AlGa3N4 (P3m1), -2.25% uniaxial strain along [11-20], other dimensions held; PET-OMAD-S (machine-learned potential); frequency of the lowest Γ-point optical mode (negative values denote imaginary frequencies) 99.20 cm^-1
Al4As7Ga3 (R3m), ordered, space group R3m, 29% unlike pairs; PET-OMAD-S+D3(BJ) (machine-learned potential); frequency of the lowest Γ-point optical mode (negative values denote imaginary frequencies) 33.29 cm^-1